Calculated properties

AgC4N4Pd (Cmcm, #63)
functional: r2SCAN+D3(BJ)
remark: doubtful: two programs disagree under rVV10
b-axis lattice constant: 10.53 Å
c lattice constant: 6.335 Å

CdHg3SeTe3 (Pmm2, #25)
functional: r²SCAN
lowest zone-centre optic mode frequency (negative when imaginary): 15.76 cm⁻¹

Au2SrTe2 (P-3m1, #164)
functional: r2SCAN+D3(BJ)
E_f: -0.75 eV per atom

Al4IrNi2Ru (Pmm2, #25)
functional: HSE06
theoretical E_gap: 0.00 eV

InSrZn (C2/m, #12)
functional: r2SCAN+SOC
near-Fermi-level density of states (DOS, window half-width ≈ 0.4 eV): 0.469 states/eV per atom

La2MgY (P4mm, #99), -1.6% biaxial strain parallel to (001)
functional: SOGGA
lowest zone-centre optic mode frequency (negative when imaginary): 68.92 cm⁻¹

Cd5HgSe4Te2 (P3m1)
functional: SevenNet-0 (machine-learned potential)
E_f: -0.51 eV per atom

PtSiSn2Sr (I4mm, #107), with the lattice vectors of BaPtSn2Si
functional: r²SCAN
remark: without LO-TO splitting
top zone-centre optical mode: 334 cm⁻¹

Br2ClCs3 (P-3m1, #164)
functional: WC
theoretical E_gap: 4.53 eV

AlInPSb (Cm, #8)
functional: PBEsol
cell volume per atom: 26.7 Å^3/atom

AlAsGa3N3 (Pm, #6), +2.4% biaxial strain parallel to (001)
functional: vdW-DF-cx
near-Fermi-level density of states (DOS, window half-width ≈ 0.2 eV): 0.043 states/eV per atom

BaBi2S5Sr (Cm, #8), shear strain of +3.6% between the [100] and [010] directions
functional: DD-r2SCANH
theoretical minimum direct energy gap: 2.263 eV

AgCd2Zn (P4mm, #99), with the lattice vectors of Au2AgZn
functional: vdW-DF2
remark: doubtful
Fermi-surface average of v_F: 10.85 10⁵ m/s

ZrAg5O3 (P31m)
functional: r²SCAN
near-Fermi-level density of states (DOS, window half-width ≈ 0.2 eV): 0.144 states/eV per atom

Sr2ScSbO6 (Fm-3m)
functional: LDA
maximum zone-centre phonon frequency ω_max of the modelled cell: 843.4 cm⁻¹
polycrystalline Poisson's ratio ν (Hill average): 0.247
speed of sound (longitudinal, polycrystalline): 7.377 km s⁻¹
transverse acoustic velocity v_T in polycrystalline form: 4.275 km s⁻¹
elastic Debye temperature θ_D: 604.5 K

Ag3Ba2LiY2 (I4mm, #107), uniaxially strained by -1.5% along [001]
functional: WC+SOC
near-Fermi-level density of states (DOS, window half-width ≈ 0.2 eV): 0.916 states/eV per atom